Calculated properties

Q: What does r2SCAN+rVV10 give for the reaction Si2Cl6 → SiCl3* + SiCl3* (dissociative adsorption; SiCl3 = trichlorosilyl) on unpassivated MgO(100) surface (surface supercell of 1.41 nm²) (remark: this method missed its lab check on barriers)?
A: The Ea (relative to the path's starting point) is 0.69 eV, the transition-state energy relative to the separated reactants is 0.19 eV, the reverse barrier (from the adsorbed state) is 1.98 eV and the overall activation energy, largest rise from any state to a later one is 0.69 eV.

Task: estimate the rev-vdW-DF2//r2SCAN+rVV10 result for the etch step (*Si)3SiCl + H(g) → (*Si)2SiHCl + *Si• (H• breaking the Si-Si back bond) on Si(111):Cl with one Cl per top Si (cell area 1.15 nm²) (remark: r2SCAN+rVV10 missed its lab check on barriers; semilocal DFT tends to lower or remove radicals' barriers; the saddle may be that of another motion).
Answer: reaction barrier with respect to the adsorbed reactant 0.21 eV, transition-state energy relative to the separated reactants 0.15 eV, transition-state energy relative to the final state, ETS − EFS 0.85 eV and overall energy barrier (largest energy rise from any state to any later state) 0.21 eV

Task: estimate the rev-vdW-DF2//r2SCAN+rVV10 result for the reaction H* + H* → H2(g) (recombinative desorption) at two top atoms that face each other across a trough (Ga-H and N-H) on otherwise clean GaN(10-10) (1.32 nm² cell) (remark: r2SCAN+rVV10 missed its lab check on barriers).
Answer: reaction barrier 1.31 eV, backward barrier from the adsorbed products 0.13 eV and overall activation energy, largest rise from any state to a later one, with desorption included 1.31 eV

Q: What does ωB97M-V//r2SCAN+rVV10 give for the reaction O-H* + SiH(NMe2)3 → O-SiH(NMe2)2* + HNMe2 (first ligand exchange) on chlorinated α-Al2O3(0001), with 5.1 terminal Cl and 5.1 bridging OH per nm² (surface supercell of 1.37 nm²) (remark: r2SCAN+rVV10 missed its lab check on barriers)?
A: The barrier height with respect to an intermediate is 2.75 eV, the transition-state energy relative to the separated reactants is 0.60 eV and the reverse activation energy from an intermediate is 2.45 eV.

Q: What does HSE06-D3(BJ)//r2SCAN+rVV10 give for the etch step Cl2(g) → Cl (on a further Ge) + Cl (on the site's neighbour Ge), with the surface's Ge-Ge and Ge-Ge parted, and Ge-H formed (the first reaction of Cl2 near the Ge-Ge back bond of (*Ge)3GeH) on H/Ge(111) at a coverage of one H on every top-layer Ge atom (in-plane cell area of 1.25 nm²) (remark: r2SCAN+rVV10 missed its lab check on barriers; a lower path may exist; another bond may react more easily; its electronic state is in doubt)?
A: The reaction barrier measured from the adsorbed initial state is 0.82 eV, the transition-state energy relative to the separated reactants is 0.56 eV, the back-reaction barrier is 1.47 eV and the overall activation energy (maximum energy increase from any state to any subsequent state) is 0.82 eV.

Task: estimate the r2SCAN+rVV10 result for the etch step (*N)SiF3 + HF(g) → *NH + SiF4(g) (HF breaking the last Si-N back bond, with a neighbouring group of the surface as the proton's relay; once the site has reacted with 2 HF; the site also has a dative bond to *NH2) on amorphous Si3N4 surface terminated with 4.3 NH2 and 4.3 NH per nm² (Si site with initial bond lengths Si–F 1.61, 1.61 and 1.63 Å, Si–N 1.73 and 2.15 Å, cleavage of the 1.73 Å bond, 1.16 nm² surface cell) (remark: this method missed its lab check on barriers; a barrierless path may exist; a lower path may exist; its edge-sharing tetrahedra may be unusually reactive; one patch of a glass that a learned potential made; one site of one small amorphous model; the saddle covers only part of the step; the surface is metastable, as it has a lower form).
Answer: reaction barrier measured from the adsorbed initial state 2.30 eV, transition-state energy relative to the separated reactants 1.41 eV and reverse activation energy from an intermediate 2.75 eV

Q: What does r2SCAN+rVV10 give for the ligand transfer O* + PCl3 → O-PCl2* + Cl*, which hands Cl to a top Y atom (originally bonded to 5 O) on clean Y2O3(111), bixbyite (D5_3) structure (cell area 1.94 nm²) (remark: not checked against measurements; a barrierless path may exist; a lower path may exist; the ligand ends on another atom)?
A: The reaction barrier with respect to the adsorbed reactant is 0.14 eV, the transition-state energy relative to the separated reactants is -0.89 eV, the transition-state energy relative to the final state, ETS − EFS is 2.81 eV and the overall energy barrier (largest energy rise from any state to any later state) is 0.14 eV.

Q: What does r2SCAN+rVV10 give for the reaction O-SiMe2Cl* + H2O → O-SiMe2(OH)* + HCl (co-reactant's ligand exchange; following O-H* + SiMe2Cl2 → O-SiMe2Cl* + HCl; the grafted Si is bonded to one O of the surface) on α-cristobalite SiO2(101) with 4.9 single silanols per nm² (1.63 nm² cell) (remark: this method missed its lab check on barriers; a higher saddle may lie on the way)?
A: The ΔE‡ relative to the adsorbed reactants is 1.01 eV, the transition-state energy relative to the separated reactants is 0.26 eV and the backward activation energy from the adsorbed product complex is 0.95 eV.

Q: What does r2SCAN+rVV10 give for the etch step *NH + HF(g) → F (on 1 Al) + *NH-H (HF splitting its H-F bond) on OH/H-terminated AlN(10-10) (OH on every top Al, H on every top N) (cell area 0.93 nm²) (remark: not checked against measurements; the surface is metastable, as it has a lower form)?
A: The reaction barrier with respect to the adsorbed reactant is 1.81 eV, the transition-state energy relative to the separated reactants is 1.02 eV and the transition-state energy relative to the final state, ETS − EFS is 0.20 eV.

Task: estimate the RPBE//r2SCAN+rVV10 result for the reaction O-H* + O-AlMe2* → (O)2AlMe* + CH4 (later ligand exchange; following O-H* + AlMe3 → O-AlMe2* + CH4; the grafted Al is bonded to one O and one OH of the surface) on hydroxylated monoclinic HfO2(-111), with 2.3 terminal OH and 2.3 bridging OH per nm² (1.31 nm² cell) (remark: r2SCAN+rVV10 missed its lab check on barriers).
Answer: energy barrier 1.20 eV and backward activation energy from the adsorbed product complex 1.23 eV

Q: What does r2SCAN+rVV10 give for the reaction Si-O + H2 → Si-H + H-O of one molecule with one Si-O bond in amorphous Si40O70 cell representing SiOₓ at x = 1.75 (for the bond that gave the lowest TS in the search) (remark: barely checked against measurements; the glass is a bond-switching model; probably about 0.2 eV too low, to judge by coupled cluster on molecules)?
A: The activation barrier ΔE‡ referenced to the molecule's most stable precursor state at the bond is 1.91 eV.

Q: What does r2SCAN+rVV10 give for the reaction H* + H* → H2(g) (recombinative desorption) at two bonded surface atoms (Ga-H and As-H) on otherwise bare GaAs (110) face strained +1.5% parallel to the surface (surface supercell of 1.39 nm²) (remark: this method missed its lab check on barriers; a higher saddle may lie on the way)?
A: The reaction barrier is 1.39 eV and the backward barrier from the adsorbed products is 1.28 eV.

Task: estimate the HSE06-D3(BJ)//r2SCAN+rVV10 with a CCSD(T) cluster correction result for the reaction H(g) + NH2* → NH* + H2(g) (abstraction by a radical) at a surface C atom on diamond (111) face with all other surface sites capped by H atoms (H adsorbed on a neighbouring C atom, 0.88 nm² slab cell) (remark: r2SCAN+rVV10 missed its lab check on barriers).
Answer: activation energy with respect to the adsorbed reactant 0.60 eV, transition-state energy relative to the separated reactants 0.61 eV, backward barrier from the adsorbed products 0.82 eV and overall activation energy, largest rise from any state to a later one, with desorption included 0.61 eV

Q: What does HSE06-D3(BJ)//r2SCAN+rVV10 give for the reaction SiH2Cl* → SiH2* + Cl* (decomposition of an adsorbed fragment; the group's Cl moves to a surface Ge atom that is three or more bonds from its site, and its Si atom bonds to a surface Ge atom that is two bonds from its site) at the two atoms of one dimer (Ge-SiH2Cl and Ge-Cl) on otherwise adsorbate-free Si(001)-(2×1) capped by one monolayer of Ge (surface supercell of 2.36 nm²) (remark: r2SCAN+rVV10 missed its lab check on barriers; the reference surface relaxed to a lower form)?
A: The reaction barrier is 0.77 eV and the reverse barrier height Eb,rev is 0.34 eV.

Task: estimate the rev-vdW-DF2 on r2SCAN+rVV10 geometries result for the reaction Si-N + HCl → Si-Cl + H-N of one molecule with one Si-N bond in amorphous Si4O5N2 (at one 1.62 Å bond picked for a low transition state, with the attacked Si bonded to 4 N, and the leaving N to 2 Si at an angle of 142° to the bond) (remark: barely checked against measurements; a learned potential made the glass; probably about 0.2 eV too low, to judge by coupled cluster on molecules; next to no barrier is left with zero-point energy; the attacked bond doesn't fully break).
Answer: activation barrier ΔE‡ referenced to the molecule's most stable precursor state at the bond 0.07 eV

Q: What does r2SCAN+rVV10 give for the reaction Si-H + NH3 → Si-NH2 + H2 of one molecule with one Si-H bond in a-Si:H with 10 at.% H (H12Si108 model) (Si–H bond of 1.51 Å selected to give a low product energy, with 1 H and 3 Si around the attacked Si and 1 Si on the leaving H) (remark: barely checked against measurements; a learned potential made the glass; probably about 0.2 eV too low, to judge by coupled cluster on molecules; the highest of 2 saddles)?
A: The activation barrier ΔE‡ referenced to the molecule's most stable precursor state at the bond is 0.78 eV.